Computed values

With HSE06 on r2SCAN+rVV10 geometries, we obtain for antipolar orthorhombic (Pbca) HfO2 where La occupies 6.25% of the cation sites and the O sublattice has 1.56% compensating and 1.56% uncompensated vacancies (no applied stress, one SQS realization with cell contents Hf30La2O62) (remark: not checked against measurements) an offset of the highest occupied level from that of the polar Pca2_1 phase, aligned at the anions of 0.11 eV and a conduction-band offset relative to the polar Pca21 phase (anion-aligned) of 0.12 eV.

Calculations on antipolar orthorhombic (Pbca) Hf0.5Zr0.5O2 co-doped with 6.25 cat.% Sr and 12.5 cat.% Nb (no applied stress, one SQS realization with cell contents Hf13Zr13Nb4Sr2O64) with HSE06 on r2SCAN+rVV10 geometries (remark: not checked against measurements) yield an offset of the highest occupied level from that of the polar Pca2_1 phase, aligned at the anions of 0.36 eV and a conduction-band offset relative to the polar Pca21 phase (anion-aligned) of -0.15 eV.